Task: estimate the r2SCAN meta-GGA result for Ni₈Zr₃Sc (space group #160).
Answer: states at the Fermi level per eV per atom of its element (Sc 3d) 0.51, states at the Fermi level per eV per atom of its element (Zr 4d) 0.77 and states at the Fermi level per eV per atom of its element (Ni 3d) 0.54